Simulation summary

According to DD-RSH-CAM, a neutral Hg vacancy in Cd3HgSe4 [Pm] (32-atom cell) (remark: doubtful) has a calculated widest band gap in the vicinity of the Fermi level of 1.022 eV, a total spin magnetic moment of the cell of 2 Bohr magnetons and a maximum local spin moment of 0.253 Bohr magnetons.